{"formula": "alpha-quartz silicon(IV) oxide", "case": "P atom occupying a Si lattice site next to a N atom occupying an O lattice site (P_Si–N_O), charge -1, spin 1/2, about C1 symmetry, nucleus: Si with 4 O at 1.60 to 1.63 Å, 2.98 Å from the atom with the most spin", "xc": "DD-PBE0 on HSE06 geometries", "remark": "this charge is never the stable one", "∫(ρ↑ − ρ↓) dV over the atom's Voronoi cell [electrons]": 0.001}
{"formula": "4H-carborundum", "case": "Mo in an interstitial position (Mo_i), net spin moment: 2 μB for charge +2, 1 μB for charge +1", "xc": "DD-r2SCAN", "remark": "the spin is unsure", "ε(2+/+) − Ev [eV]": 1.02, "Ec − ε(2+/+) [eV]": 2.49}
{"formula": "aqueous-phase reaction of HF plus H3O⁺ with the aluminum silicate model cluster Al(OH)2(H2O)–OSi(OH)3 that breaks the Al–O bond", "case": "reactants plus 3 explicit H2O, preformed etchant complex conc. 1 M, incoming group attaches to the metal first", "xc": "PBE0-D3(BJ)/SMD//B3LYP-D4", "remark": "this method missed its lab check; includes the metal's uptake of water; the metal may hold too few waters; forms with a further bridge, which can be much lower, were left out", "G_rel of the product complex (25 °C, reference: infinitely separated reactants) [kJ/mol]": -46.4}
{"formula": "gaseous GeF2Br", "case": "name: bromodifluorogermyl radical", "xc": "ωB97M-V//ωB97X-D3(BJ)", "Br-centred 4p character of the orbital holding the additional electron in the structurally relaxed anion [%]": 36, "Ge-centred 4s character of the orbital holding the additional electron in the structurally relaxed anion [%]": 27, "Ge-centred 4p character of the orbital holding the additional electron in the structurally relaxed anion [%]": 20, "F-centred 2p character of the orbital holding the additional electron in the structurally relaxed anion [%]": 14, "RMS radius of the excess-electron orbital in the relaxed anion [Å]": 2.0}
{"formula": "the gas-phase reaction AlH3(NEtMe2) + NH3 → AlH2(NH2)(NEtMe2) + H2", "xc": "CCSD(T)//PBE0-D3(BJ)", "remark": "not checked against measurements; the barrier from the reactants' complex may be much higher", "apparent enthalpy barrier of the single step at 298 K, relative to infinitely separated reactants [kJ/mol]": 78.2}
{"formula": "pair of neutral Cd and Hg atoms in vacuum", "case": "lowest electronic state found, relative to the separated-atom limit", "xc": "scalar-relativistic CCSD(T)", "remark": "not checked against measurements", "interaction energy ΔE_int at 0.9 Å [eV]": 507.3, "interaction energy ΔE_int at 1 Å [eV]": 326.0, "interaction energy ΔE_int at 1.1 Å [eV]": 212.6, "interaction energy ΔE_int at 1.2 Å [eV]": 140.9, "interaction energy ΔE_int at 1.3 Å [eV]": 94.25, "interaction energy ΔE_int at 1.4 Å [eV]": 62.63}
{"formula": "Hf0.5Zr0.5O2 with the monoclinic P21/c structure, Sr acceptors on 3.12% of the cation sublattice, O-site vacancies (1.56%) providing charge compensation", "case": "epitaxially strained to the (001) plane of the polar phase at -2% biaxial strain, in its own lowest-energy orientation, single Zr16Hf15SrO63 SQS", "xc": "LDA", "remark": "not checked against measurements", "mean static k value at fixed strain": 17.7, "static permittivity normal to the film at fixed strain, with its long axis along the film's normal and its twofold axis in the film's plane": 15.2, "average high-frequency dielectric constant ε∞": 5.13, "lowest principal low-frequency permittivity at constant strain, electronic plus ionic": 15.0, "middle principal static relative permittivity at fixed strain": 18.6, "largest principal static dielectric constant at fixed strain": 19.6}
{"formula": "gaseous SiH2(OH2)", "case": "name: aquadihydridosilicon", "xc": "ωB97X-D3(BJ)", "shortest Si–H bond length (central atom to ligand) [Å]": 1.517, "max. central atom-ligand distance d(Si-H) [Å]": 1.527, "interatomic distance d(Si-O) [Å]": 2.070, "angle between two Si–H bonds [deg]": 93, "smallest angle between Si–H and Si–O bonds at the same Si atom [deg]": 87, "largest ∠H–Si–O [deg]": 88}
{"formula": "fluorinated monoclinic ZrO2(-111), with 18.0 F per nm²", "xc": "r2SCAN+rVV10", "remark": "the surface is metastable, as it has a lower form; a thin slab's edges, which may be those of its other face", "valence band maximum relative to vacuum [eV]": -9.55, "conduction band minimum relative to the vacuum level [eV]": -4.93}
{"formula": "pair of neutral Kr and Sn atoms in vacuum", "case": "most stable electronic state found", "xc": "scalar-relativistic r2SCAN", "E_HOMO at R = 0.7 Å [eV]": -3.25, "E_HOMO at R = 0.8 Å [eV]": -3.33, "E_HOMO at R = 0.9 Å [eV]": -3.32, "E_HOMO at R = 1 Å [eV]": -3.41, "E_HOMO at R = 1.1 Å [eV]": -3.49, "E_HOMO at R = 1.2 Å [eV]": -3.54}
{"formula": "wurtzite AlN", "sg": "P63mc", "case": "Be on Al's site next to a vacancy of Al, net spin 1 μB at charge +1 and 0 μB at charge 0, in a metastable form at charge +1", "xc": "HISS", "remark": "the same atoms are lower as another defect; may be a broken-symmetry spin state; the spin is unsure; such values missed their lab check", "relaxation energy in charge state +1, from the equilibrium geometry of charge state 0 [eV]": 1.33, "SHR in charge state +1, from the geometry of charge state 0": 25, "accepting-mode phonon energy ħΩ for charge state +1, along the +1/0 configuration coordinate [meV]": 49, "relaxation energy in charge state 0, from the equilibrium geometry of charge state +1 [eV]": 1.25, "SHR in charge state 0, from the geometry of charge state +1": 18, "accepting-mode phonon energy ħΩ for charge state 0, along the +1/0 configuration coordinate [meV]": 64}
{"formula": "B2 LuIr", "sg": "Pm-3m", "case": "r2SCAN structure", "xc": "PBEsol + Boltzmann transport with a constant mean free path", "remark": "the same calculation in r2SCAN missed its lab check; the mean Hall coefficient's sign depends on the scattering that is assumed", "low-field ordinary Hall constant at 295 K (positive if hole-like) [×10⁻¹⁰ m³/C]": -0.501}
{"formula": "gas-phase reaction ZnMe(NMe2) → Zn(NMe2) + Me", "xc": "PBE0-D3(BJ)", "remark": "the same calculation in ωB97M-V missed its lab check", "ΔH_diss(298 K) of the bond [kJ/mol]": 305.3, "reaction entropy at 298 K and 1 bar [J/(mol K)]": 150}
{"formula": "adsorbate-free Rh (111) facet", "case": "surface Rh atom (bonded to 9 Rh, and to S of the adsorbate; level with the adsorbate-free surface's top heavy atom) beside reacted SF6 (split into F3S (on Rh) and 3 × F (on Rh)), at a coverage of 1.01/nm²", "xc": "RPBE ΔSCF on r2SCAN+rVV10 geometries", "remark": "its lab check passed, but had no case like this; other products may be lower", "EB(Rh 3d5/2) (EF = 0, calibrated to one experimental line) [eV]": 306.70, "Rh 3d5/2 core-level shift with respect to the substrate line [eV]": -0.52}
{"formula": "gas-phase reaction cyclo[C(CH2CH3)CH2CH2CH2CH2CH] → cyclo[C(CH2CH3)CHCH2CH2CHCH] + H2", "xc": "ωB97M(2)//PBE0-D3(BJ)", "remark": "not checked against measurements", "ΔHr(T = 298 K) [kJ/mol]": 118.0}
{"formula": "the gas-phase dissociative ionization e⁻ + GeMe3Br → GeMe2Br + CH3⁺ + 2 e⁻", "xc": "r2SCAN-D4//ωB97X-D3(BJ)", "remark": "not checked against measurements", "0 K thermochemical threshold energy [eV]": 13.25}
{"formula": "F-43m SiGe containing 7.3×10²⁰ cm⁻³ of B_Si defects (3.12% of Si sites)", "case": "ordered alloy, periodic dopants in charge state q = 0, undoped lattice parameters from r2SCAN, w/o SOC", "xc": "r2SCAN", "remark": "not checked against measurements", "E_VBM − EF of the pure host at equal hole concentration with a homogeneous compensating background charge [eV]": 0.295}
{"formula": "bare anatase-phase TiO2 (101) substrate", "case": "Cl atom (in Cl3Hf; bonded to Hf) of the adsorbed product of the step HfCl4 → HfCl3* + Cl*, at a coverage of 0.86/nm²", "xc": "PBEsol ΔSCF on r2SCAN+rVV10 geometries", "remark": "not checked against measurements; the product may have lower forms", "Cl 2p3/2 XPS chemical shift referenced to the Cl atom bonded to Hf in the free HfCl4 molecule [eV]": -2.35}
{"formula": "amorphous In-Ga-Zn oxide (In:Ga:Zn = 2:1:3)", "case": "In atom (neighbours O at 2.04, 2.09, 2.10, 2.14 and 2.56 Å; nearest metal In at 3.30 Å; 5.32 Å from the defect) at an O vacancy (charge +1; the missing O was bonded to 2 In and 2 Zn; nearest metals In at 1.9 Å, Zn at 2.1 Å, In at 2.4 Å, Zn at 2.5 Å and Zn at 3.5 Å)", "xc": "r2SCAN", "remark": "not checked against measurements; a learned potential made the glass; this method's Ga and In couplings were 30 to 70% too small in two measured radicals; the isotropic part lacks core polarization; this form is never the stable one in HSE06", "¹¹⁵In isotropic hyperfine coupling constant [MHz]": 42.6, "¹¹⁵In A-tensor principal value (smallest by absolute value) [MHz]": 38.7, "¹¹⁵In A-tensor principal value (middle by absolute value) [MHz]": 39.4, "principal value of A(¹¹⁵In) with the largest magnitude [MHz]": 49.7}
{"formula": "beta-Si3N4", "sg": "P63/m", "case": "As on Si's site, net spin 1 μB at charge 0 and 0 μB at charge -1, in a metastable form at charge 0", "xc": "DD-r2SCAN + one-dimensional multiphonon theory with HSE06 coupling", "remark": "it has rearranged away from the named sites; one charge is never the lowest (negative U); from an extrapolated curve; other routes probably dominate; near or past the s-wave limit, so it only shows fast capture; such values missed their lab check badly, and real capture can be far faster", "hole capture cross section by direct multiphonon emission at 300 K for the defect in charge state -1 [cm²]": 5.4e-17}
{"formula": "low-density non-crystalline InGaZnO4 (mass density 5.24 g/cm³)", "case": "O atom (bonded to 1 Ga and 2 Zn; 3.56 Å from the defect) at interstitial H (charge -1; as H on metal; nearest metals Zn at 1.6 Å, Zn at 1.8 Å, Zn at 3.3 Å, Ga at 3.4 Å and Ga at 3.7 Å)", "xc": "HSE06 on r2SCAN geometries", "remark": "such values missed their lab check; a learned potential made the glass; usually not the lowest form at this charge; the sign means little, as η is near 1", "¹⁷O quadrupole coupling C_Q (eQV_zz/h) [MHz]": 4.22}
{"formula": "otherwise H-covered GaN(0001)", "case": "reaction NH3(g) + CH3* → NH2* + CH4(g) (exchange with a surface group; the molecule's H atom bonds to the surface group's C atom, and the rest of the molecule stays on the surface) at a surface Sc atom next to Ga, H on three top atoms in four, a neighbouring Ga bears H, 1.05 nm² cell", "xc": "transition-state theory on r2SCAN+rVV10", "remark": "not checked against measurements", "log10(k/s⁻¹) from the adsorbed state at 700 °C": 10.9, "log10(k/s⁻¹) from the adsorbed state at 900 °C": 11.2, "log10(k/s⁻¹) from the adsorbed state at 1100 °C": 11.3}
{"formula": "an isolated pair of neutral Sc and Zr atoms", "case": "lowest electronic state found", "xc": "scalar-relativistic r2SCAN", "energy of the second-lowest electron configuration found relative to the lowest at r = 1.6 Å [eV]": 0.29, "energy of the second-lowest electron configuration found relative to the lowest at r = 1.8 Å [eV]": 0.25, "energy of the second-lowest electron configuration found relative to the lowest at r = 2 Å [eV]": 0.17, "energy of the second-lowest electron configuration found relative to the lowest at r = 2.2 Å [eV]": 0.01}
{"formula": "abstraction Al(CH3)2Cl(g) + SiCl3(g) → Al(CH3)2(g) + SiCl4(g)", "xc": "r2SCAN-D4//ωB97X-D3(BJ)", "ΔHr(T = 298 K) [kJ/mol]": 63.2}